Computed values

Hg7Cd5S10Se2 [Pm] | B3LYP (remark: doubtful: it includes the strain energy of another functional's geometry) | mixing energy relative to Cd6S5Se and Hg6S5Se in the R3m structure: 0.579 meV/atom